According to r2SCAN+rVV10, a surface Mo atom (bonded to 2 O and 10 Mo, and to F of the adsorbate; 1.1 Å below the adsorbate-free surface's top heavy atom) beside adsorbed atomic F on p(2×1)-O/Mo(110) (0.5 ML, threefold hollow) (adsorption density 0.89 nm⁻²) has a Mo-O bond length (min) of 2.04 Å, a maximum bond distance r_max(Mo–O) of 2.06 Å, a smallest bonded Mo–Mo distance of 2.67 Å, an upper end of the Mo–Mo bond-length range of 3.19 Å and a length of the Mo-F bond to the adsorbed species of 2.29 Å.